DFT results

## Al2SiO5 (amorphous), one H2O molecule, at the migration bottleneck of one glass model, centred 1.8 Å from the nearest atom before gas insertion, tightest contact 1.56 Å from guest H to host O
rev-vdW-DF2 on r²SCAN+rVV10 geometries results
remark: not checked against measurements; a learned potential made the glass; bonds of the glass change; for the intact gas, which may also react with the glass
E_TS − E_gas for permeation (TS: highest point of the easiest path through the glass, gas: free-gas reference state): 0.95 eV
energy barrier for diffusion along the easiest path through the glass (highest point minus lowest-energy site): 2.56 eV

## amorphous SiOCN with 11% H (modelled as Si40O40N18C10H14), one triplet O2 molecule, at one cell's bottleneck, in a ring of 8 Si, 1 C, 2 N and 5 O atoms, centred 2.12 Å from the nearest atom of the undisturbed glass, closest contact O to H 2.27 Å
PBE0-D3(BJ) on r²SCAN+rVV10 geometries results
remark: not checked against measurements; the glass is a bond-switching model; the search can miss sites where the gas takes an electron or reacts
E_TS − E_gas for permeation (TS: highest point of the easiest path through the glass, gas: free-gas reference state): 0.22 eV
energy barrier for diffusion along the easiest path through the glass (highest point minus lowest-energy site): 0.45 eV